Within HSE06 on r²SCAN geometries, an O atom (neighbours Ga at 1.81 Å (which has 3 O), Ga at 1.83 Å (4 O), In at 2.18 Å (6 O); 3.02 Å from the defect) at an O vacancy (charge +1; the missing O was bonded to 1 Ga and 3 Zn; nearest metals Ga at 1.8 Å, Zn at 1.9 Å, Zn at 2.4 Å, Zn at 2.4 Å and Zn at 3.3 Å) in amorphous In-Ga-Zn oxide (In:Ga:Zn = 2:1:3) (remark: a learned potential made the glass; it may ionize in a larger cell; this form is never the stable one in HSE06) is found to have a s-projected atomic spin population (PAW sphere) of 0.003 electrons and an atomic p spin population (PAW sphere) of 0.047 electrons.